Computed values

[PBE0-D3(BJ)//ωB97X-D3(BJ)] homogeneous gas-phase silylation step WO₂Cl₂ + Si₂Cl₆ → WO₂(SiCl₃)Cl + SiCl₄ (remark: not checked against measurements): reaction enthalpy at 298 K = 36.6 kJ/mol
[PBE0-D3(BJ)//ωB97X-D3(BJ)] CuI + CH₄ → CuH(CH₃)I (gas phase, oxidative addition) (remark: the same calculation in ωB97M-V missed its lab check on transition metals' reaction enthalpies; a species has a lower, rearranged form; a species is a high-lying triplet, not what would really form): reaction enthalpy at 298 K = 242.3 kJ/mol
[ωB97M-V//ωB97X-D3(BJ)] the gas-phase protolysis Ti(CH3)2Cp2 + N2H4 → Ti(NH2NH)(CH3)Cp2 + CH4 (remark: this method missed its lab check on transition metals' reaction enthalpies): reaction enthalpy at 298 K = -101.5 kJ/mol, Gibbs energy of reaction at 100 °C and 1 bar = -91.1 kJ/mol, Gibbs energy of reaction at 200 °C and 1 bar = -88.3 kJ/mol, Gibbs energy of reaction at 300 °C and 1 bar = -85.4 kJ/mol, Gibbs energy of reaction at 400 °C and 1 bar = -82.5 kJ/mol
[CCSD(T)//ωB97X-D3(BJ)] protolytic elimination of HCl from SiHCl₂NH₂ + NH₃ to form SiHCl(NH₂)₂ in the gas phase: reaction enthalpy at 298 K = 23.4 kJ/mol
[PBE0-D3(BJ)//ωB97X-D3(BJ)] protolytic elimination of HCl from VOCl₃ + N₂H₄ to form VO(NH₂NH)Cl₂ in the gas phase (remark: the same calculation in ωB97M-V missed its lab check on transition metals' reaction enthalpies): reaction enthalpy at 298 K = -16.9 kJ/mol
[CCSD(T)//ωB97X-D3(BJ)] protolytic elimination of HCl from SnCl₄ + CH₃CH₂OH to form Sn(CH₃CH₂O)Cl₃ in the gas phase: reaction enthalpy at 298 K = 40.3 kJ/mol
[PBE0-D3(BJ)//ωB97X-D3(BJ)] the gas-phase abstraction Sb(N(CH3)2)3 + NH2 → Sb(CH3NCH2)(N(CH3)2)2 + NH3: reaction enthalpy at 298 K = -72.5 kJ/mol
[ωB97M-V//ωB97X-D3(BJ)] gas-phase silylation Ni(EtCp)2 + SiH4 → Ni(EtCp)(SiH3) + EtCpH, EtCpH: 1-ethylcyclopentadiene (remark: not checked against measurements): reaction enthalpy at 298 K = 141.8 kJ/mol, Gibbs energy of reaction at 100 °C and 1 bar = 121.2 kJ/mol, Gibbs energy of reaction at 200 °C and 1 bar = 115.3 kJ/mol, Gibbs energy of reaction at 300 °C and 1 bar = 109.5 kJ/mol, Gibbs energy of reaction at 400 °C and 1 bar = 103.7 kJ/mol
[PBE0-D3(BJ)//ωB97X-D3(BJ)] Pt(CH₃)₂(CO)₂ + HBr → PtH(CH₃)₂Br(CO)₂ (gas phase, oxidative addition) (remark: the same calculation in ωB97M-V missed its lab check on transition metals' reaction enthalpies; the path may end in a higher isomer of the product): reaction enthalpy at 298 K = -0.4 kJ/mol
[ωB97M-V//ωB97X-D3(BJ)] the gas-phase insertion AlCl3 + GeH2 → Al(GeH2Cl)Cl2 (remark: the bond is only partly broken in the product): reaction enthalpy at 298 K = -112.6 kJ/mol, Gibbs energy of reaction at 100 °C and 1 bar = -57.5 kJ/mol, Gibbs energy of reaction at 200 °C and 1 bar = -42.4 kJ/mol, Gibbs energy of reaction at 300 °C and 1 bar = -27.5 kJ/mol, Gibbs energy of reaction at 400 °C and 1 bar = -12.7 kJ/mol
[PBE0-D3(BJ)//ωB97X-D3(BJ)] gas-phase formation of InH₃ and SiH₃Cl from InH₂Cl and SiH₄ via ligand exchange (remark: not checked against measurements): reaction enthalpy at 298 K = 38.5 kJ/mol
[PBE0-D3(BJ)//ωB97X-D3(BJ)] gas-phase silylation ScCp2Cl + Si2H6 → Sc(SiH3)Cp2 + SiH3Cl (remark: not checked against measurements): reaction enthalpy at 298 K = 108.6 kJ/mol
[ωB97M-V//ωB97X-D3(BJ)] protolytic elimination of HF from Pt(NH₂)₂F₄ + NH₃ to form Pt(NH₂)₃F₃ in the gas phase (remark: this method missed its lab check on transition metals' reaction enthalpies; spin-contaminated; a species has a lower, rearranged form): reaction enthalpy at 298 K = -33.1 kJ/mol, Gibbs energy of reaction at 100 °C and 1 bar = -28.7 kJ/mol, Gibbs energy of reaction at 200 °C and 1 bar = -27.4 kJ/mol, Gibbs energy of reaction at 300 °C and 1 bar = -26.2 kJ/mol, Gibbs energy of reaction at 400 °C and 1 bar = -25.1 kJ/mol
[CCSD(T)//ωB97X-D3(BJ)] gas-phase formation of SiHBrI₂ and BHBr₂ from SiH₂I₂ and BBr₃ via ligand exchange (remark: not checked against measurements): reaction enthalpy at 298 K = -21.1 kJ/mol
[r2SCAN-D4//ωB97X-D3(BJ)] gas-phase ligand exchange Cu(hfac)(cod) + BH3 → CuH(cod) + BH2OC(CF3)(CHC(CF3)(O)), cod: 1,5-cyclooctadiene, hfac: hexafluoroacetylacetonate (remark: not checked against measurements): reaction enthalpy at 298 K = 38.1 kJ/mol
[CCSD(T)//ωB97X-D3(BJ)] gas-phase oxidative addition CuCp + HCl → CuHCpCl (remark: the same calculation in ωB97M-V missed its lab check on transition metals' reaction enthalpies; a large T1 diagnostic; a species has a lower, rearranged form; the path may end in a higher isomer of the product; a species is a high-lying triplet, not what would really form): reaction enthalpy at 298 K = 108.3 kJ/mol
[r2SCAN-D4//ωB97X-D3(BJ)] gas-phase reaction Ru(C2H5)Cp(CO)2 + Si(CH3)(OSiH3)3 → Ru(CH3)Cp(CO)2 + Si(OSiH3)3(CH2CH3), second reactant: a molecular model of a methyl; surface modeled: a low-k organosilicate (remark: not checked against measurements): reaction enthalpy at 298 K = 8.3 kJ/mol
[r2SCAN-D4//ωB97X-D3(BJ)] protolytic elimination of HBr from W(OH)₂Br₃ + H₂O to form W(OH)₃Br₂ in the gas phase (remark: the same calculation in ωB97M-V missed its lab check on transition metals' reaction enthalpies; strong spin-orbit coupling is left out): reaction enthalpy at 298 K = 8.7 kJ/mol
[ωB97M-V//ωB97X-D3(BJ) (ωB97X-V for some structures)] gas-phase oxidative addition Ru(PhEt) + CH4 → RuH(PhEt)(CH3), PhEt: ethylbenzene (remark: this method missed its lab check on transition metals' reaction enthalpies): reaction enthalpy at 298 K = -75.2 kJ/mol, Gibbs energy of reaction at 100 °C and 1 bar = -18.2 kJ/mol, Gibbs energy of reaction at 200 °C and 1 bar = -2.8 kJ/mol, Gibbs energy of reaction at 300 °C and 1 bar = 12.4 kJ/mol, Gibbs energy of reaction at 400 °C and 1 bar = 27.3 kJ/mol
[PW6B95-D3(BJ)//ωB97X-D3(BJ)] the gas-phase ligand exchange In(CH3)2F + Al(CH3)3 → In(CH3)3 + Al(CH3)2F (remark: not checked against measurements): reaction enthalpy at 298 K = -79.6 kJ/mol
[PBE0-D3(BJ)//ωB97X-D3(BJ)] gas-phase oxygen transfer Ir(Me-amd)(CO)2 + N2O → IrO(Me-amd)(CO)2 + N2, Me-amd: N,N'-dimethylacetamidinate (remark: the same calculation in ωB97M-V missed its lab check on transition metals' reaction enthalpies): reaction enthalpy at 298 K = 14.0 kJ/mol